Task: estimate the HSE result for Ta5Cu in Cmmm.
Answer: bulk modulus B 198 GPa

Q: What does PET-MAD-S 1.6 (machine-learned potential) give for TaRu3Ga2 in P4/mmm?
A: The bulk modulus B is 192 GPa.

Q: What does r²SCAN give for beta-SrBr2 in Fm-3m?
A: The bulk modulus B is 31 GPa.

Task: estimate the GGA-PBEsol result for Zr4SnC2Sb in P-6m2.
Answer: bulk modulus B 141 GPa

Q: What does MACE-MPA-0 (machine-learned potential) give for TiAgCo4 in F-43m?
A: The bulk modulus B is 176 GPa.

Task: estimate the PET-OMat-S (machine-learned potential) result for HfRhCuSi2 in I-4m2.
Answer: bulk modulus B 170 GPa

Task: estimate the HSE result for KRbLaYTe2S2 in P2/m.
Answer: bulk modulus B 32 GPa

Task: estimate the PET-MAD-S 1.6 (machine-learned potential) result for SrCu2S2 in I4/mmm.
Answer: bulk modulus B 75 GPa

Q: What does GGA-PBEsol give for WNiB in Cmcm?
A: The bulk modulus B is 309 GPa.

Task: estimate the EAM (force field) result for TiAgAl5 in P4/mmm.
Answer: bulk modulus B 86 GPa

Q: What does GGA-PBEsol give for MgY2SiN4 in I-42m?
A: The bulk modulus B is 122 GPa.

Task: estimate the GGA-PBEsol result for Cs2CdO2 in I4/mmm.
Answer: bulk modulus B 24 GPa

Q: What does PET-OMAD-S (machine-learned potential) give for CaAl2Se3S in Ccc2?
A: The bulk modulus B is 37 GPa.

Task: estimate the rVV10 result for HfZrPt2Se4Te4 in Cm.
Answer: bulk modulus B 39 GPa

Q: What does GGA-PBEsol give for SrCa3Mg2Se6 in C2?
A: The bulk modulus B is 53 GPa.

Task: estimate the PET-OMAD-S (machine-learned potential) result for In2GaAl2P5 in I-4m2.
Answer: bulk modulus B 74 GPa

Task: estimate the GGA-PBEsol result for KNaSrSn in F-43m.
Answer: bulk modulus B 20 GPa

Task: estimate the GGA-PBEsol result for Hf2Sn2O in P4/mmm.
Answer: bulk modulus B 114 GPa

Q: What does SevenNet-0 (machine-learned potential) give for LiPbIrH6 in F-43m (remark: doubtful: the cell is unstable against strain in DFT)?
A: The bulk modulus B is 46 GPa.

Q: What does GGA-PBEsol give for Hf2TaNbGe2 in Immm?
A: The bulk modulus B is 164 GPa.

Q: What does PET-OMAD-S (machine-learned potential) give for CuAl3Sb2Te2 in P-4m2?
A: The bulk modulus B is 54 GPa.

Q: What does optB88-vdW give for CsLiGeF6 in P312?
A: The bulk modulus B is 33 GPa.

Task: estimate the PET-OMat-S (machine-learned potential) result for GaB4P5 in R3m.
Answer: bulk modulus B 126 GPa

Task: estimate the PET-OMAD-S (machine-learned potential) result for PbCd5Te3S3 in P1.
Answer: bulk modulus B 43 GPa